Computed values

1. Sc4GeS2 (I4/mmm), spin-orbit: if heavy: phonons alone in r2SCAN, at 300 K electron-phonon resistivity ρe-ph at room temperature 40.40 μΩ·cm, conduction-electron mean free path at room temperature calculated with r2SCAN plus any correction for spin-orbit interaction 5.6 nm